{"formula": "cubic antiperovskite Ca3SbN", "case": "temperature: 600 K", "xc": "r²SCAN", "upper cut-off frequency enclosing 50% of the integrated spectral thermal conductivity κ(ω) [cm^-1]": 81, "upper cut-off frequency enclosing 90% of the integrated spectral thermal conductivity κ(ω) [cm^-1]": 278}
{"formula": "Ca2SiSe4", "sg": "Ama2", "case": "at 300 K", "xc": "r2SCAN+rVV10", "upper cut-off frequency enclosing 50% of the integrated spectral thermal conductivity κ(ω) [cm^-1]": 49, "upper cut-off frequency enclosing 90% of the integrated spectral thermal conductivity κ(ω) [cm^-1]": 186}
{"formula": "rhombohedral TaNSe", "sg": "No. 166", "case": "temperature: 600 K", "xc": "r2SCAN+rVV10", "upper cut-off frequency enclosing 50% of the integrated spectral thermal conductivity κ(ω) [cm^-1]": 72, "upper cut-off frequency enclosing 90% of the integrated spectral thermal conductivity κ(ω) [cm^-1]": 157}
{"formula": "tetragonal chromium(III) tantalate (CrTaO4)", "sg": "No. 109", "case": "temperature: 300 K", "xc": "r2SCAN+U", "upper cut-off frequency enclosing 50% of the integrated spectral thermal conductivity κ(ω) [cm^-1]": 73, "upper cut-off frequency enclosing 90% of the integrated spectral thermal conductivity κ(ω) [cm^-1]": 216}
{"formula": "tetragonal Ag2AlBS4", "sg": "No. 82", "case": "temperature: 300 K", "xc": "r²SCAN", "upper cut-off frequency enclosing 50% of the integrated spectral thermal conductivity κ(ω) [cm^-1]": 47, "upper cut-off frequency enclosing 90% of the integrated spectral thermal conductivity κ(ω) [cm^-1]": 267}
{"formula": "monoclinic MgMnO(PO4)", "sg": "No. 9", "case": "temperature: 600 K", "xc": "r2SCAN+U", "upper cut-off frequency enclosing 50% of the integrated spectral thermal conductivity κ(ω) [cm^-1]": 81, "upper cut-off frequency enclosing 90% of the integrated spectral thermal conductivity κ(ω) [cm^-1]": 417}
{"formula": "Zn2Al2S5", "sg": "P21", "case": "at 600 K", "xc": "r²SCAN", "upper cut-off frequency enclosing 50% of the integrated spectral thermal conductivity κ(ω) [cm^-1]": 40, "upper cut-off frequency enclosing 90% of the integrated spectral thermal conductivity κ(ω) [cm^-1]": 72}
{"formula": "tetragonal Cu4SiP8", "sg": "No. 88", "case": "temperature: 300 K", "xc": "r²SCAN", "upper cut-off frequency enclosing 50% of the integrated spectral thermal conductivity κ(ω) [cm^-1]": 40, "upper cut-off frequency enclosing 90% of the integrated spectral thermal conductivity κ(ω) [cm^-1]": 208}
{"formula": "rhombohedral Rb2Cd(SeO3)2", "sg": "No. 166", "case": "temperature: 300 K", "xc": "r²SCAN", "upper cut-off frequency enclosing 50% of the integrated spectral thermal conductivity κ(ω) [cm^-1]": 44, "upper cut-off frequency enclosing 90% of the integrated spectral thermal conductivity κ(ω) [cm^-1]": 189}
{"formula": "ZnAl2TeSe3", "sg": "P1", "case": "at 300 K", "xc": "r2SCAN+rVV10", "upper cut-off frequency enclosing 50% of the integrated spectral thermal conductivity κ(ω) [cm^-1]": 41, "upper cut-off frequency enclosing 90% of the integrated spectral thermal conductivity κ(ω) [cm^-1]": 76}
{"formula": "monoclinic CuMgCoF6", "sg": "No. 15", "case": "temperature: 600 K", "xc": "r2SCAN+U", "upper cut-off frequency enclosing 50% of the integrated spectral thermal conductivity κ(ω) [cm^-1]": 77, "upper cut-off frequency enclosing 90% of the integrated spectral thermal conductivity κ(ω) [cm^-1]": 243}
{"formula": "trigonal CoU2O6", "sg": "No. 150", "case": "temperature: 300 K", "xc": "r2SCAN+U", "upper cut-off frequency enclosing 50% of the integrated spectral thermal conductivity κ(ω) [cm^-1]": 43, "upper cut-off frequency enclosing 90% of the integrated spectral thermal conductivity κ(ω) [cm^-1]": 110}
{"formula": "trigonal thulium oxysulfide (Tm2O2S)", "sg": "No. 164", "case": "temperature: 600 K", "xc": "r²SCAN", "upper cut-off frequency enclosing 50% of the integrated spectral thermal conductivity κ(ω) [cm^-1]": 71, "upper cut-off frequency enclosing 90% of the integrated spectral thermal conductivity κ(ω) [cm^-1]": 157}
{"formula": "tetragonal LB4 (Li2B4O7)", "sg": "No. 110", "case": "temperature: 600 K", "xc": "r²SCAN", "upper cut-off frequency enclosing 50% of the integrated spectral thermal conductivity κ(ω) [cm^-1]": 67, "upper cut-off frequency enclosing 90% of the integrated spectral thermal conductivity κ(ω) [cm^-1]": 633}
{"formula": "tetragonal NiAl2S4", "sg": "No. 91", "case": "temperature: 600 K", "xc": "r²SCAN", "upper cut-off frequency enclosing 50% of the integrated spectral thermal conductivity κ(ω) [cm^-1]": 61, "upper cut-off frequency enclosing 90% of the integrated spectral thermal conductivity κ(ω) [cm^-1]": 121}
{"formula": "tetragonal Mg2CdZnO4", "sg": "No. 121", "case": "temperature: 600 K", "xc": "r²SCAN", "upper cut-off frequency enclosing 50% of the integrated spectral thermal conductivity κ(ω) [cm^-1]": 71, "upper cut-off frequency enclosing 90% of the integrated spectral thermal conductivity κ(ω) [cm^-1]": 245}
{"formula": "half-Heusler HfPdSn", "sg": "No. 216", "case": "temperature: 300 K", "xc": "r²SCAN", "upper cut-off frequency enclosing 50% of the integrated spectral thermal conductivity κ(ω) [cm^-1]": 63, "upper cut-off frequency enclosing 90% of the integrated spectral thermal conductivity κ(ω) [cm^-1]": 135}
{"formula": "chalcopyrite cadmium tin diarsenide", "sg": "No. 122", "case": "temperature: 600 K", "xc": "r2SCAN+rVV10", "upper cut-off frequency enclosing 50% of the integrated spectral thermal conductivity κ(ω) [cm^-1]": 28, "upper cut-off frequency enclosing 90% of the integrated spectral thermal conductivity κ(ω) [cm^-1]": 79}
{"formula": "monoclinic AgCdAlTe3", "sg": "No. 8", "case": "temperature: 300 K", "xc": "r2SCAN+rVV10", "upper cut-off frequency enclosing 50% of the integrated spectral thermal conductivity κ(ω) [cm^-1]": 21, "upper cut-off frequency enclosing 90% of the integrated spectral thermal conductivity κ(ω) [cm^-1]": 79}
{"formula": "Sm3TaO7", "sg": "C2221", "case": "at 600 K", "xc": "r²SCAN", "upper cut-off frequency enclosing 50% of the integrated spectral thermal conductivity κ(ω) [cm^-1]": 51, "upper cut-off frequency enclosing 90% of the integrated spectral thermal conductivity κ(ω) [cm^-1]": 205}
{"formula": "monoclinic Mg2ZnN2", "sg": "No. 12", "case": "temperature: 300 K", "xc": "r²SCAN", "upper cut-off frequency enclosing 50% of the integrated spectral thermal conductivity κ(ω) [cm^-1]": 60, "upper cut-off frequency enclosing 90% of the integrated spectral thermal conductivity κ(ω) [cm^-1]": 278}
{"formula": "monoclinic CaCuGeO4·H2O", "sg": "No. 14", "case": "temperature: 600 K", "xc": "r²SCAN", "upper cut-off frequency enclosing 50% of the integrated spectral thermal conductivity κ(ω) [cm^-1]": 63, "upper cut-off frequency enclosing 90% of the integrated spectral thermal conductivity κ(ω) [cm^-1]": 158}
{"formula": "cubic CaLu2O4", "sg": "No. 227", "case": "temperature: 300 K", "xc": "r²SCAN", "upper cut-off frequency enclosing 50% of the integrated spectral thermal conductivity κ(ω) [cm^-1]": 47, "upper cut-off frequency enclosing 90% of the integrated spectral thermal conductivity κ(ω) [cm^-1]": 100}
{"formula": "cubic Ag3NbSe4", "sg": "No. 215", "case": "temperature: 300 K", "xc": "r2SCAN+rVV10", "upper cut-off frequency enclosing 50% of the integrated spectral thermal conductivity κ(ω) [cm^-1]": 19, "upper cut-off frequency enclosing 90% of the integrated spectral thermal conductivity κ(ω) [cm^-1]": 48}